Sc2CoGaGe in C2/m, -4.5% uniaxial strain along [100] by MACE-MPA-0 (machine-learned potential) -> cell volume per atom 16.9 Å³/atom
PdF2 in Fm-3m, no. 225 by LDA (VWN) -> DOS near E_F (about ±0.2 eV) 1.836 states/eV per atom, average Fermi velocity 1.709 10⁵ m/s